Computed values

compound & symmetry & case & method & surface energy per unit area [J m-2] \\
\hline
monoclinic CaTiTeO6 & P2_1/c, No. 14 & (1 0 1) face & r2SCAN meta-GGA & 1.04 \\
cubic barium gold arsenide Ba2AuAs & Fm-3m, No. 225 & (1 1 0) face & r2SCAN meta-GGA & 0.55 \\
orthorhombic cesium ruthenium iridium arsenide CsRuIr3As4 & Pma2, No. 28 & (1 0 0) face & r2SCAN meta-GGA & 0.18 \\
In4AsP3 & Amm2 & (100) surface & r2SCAN+rVV10 & 0.80 \\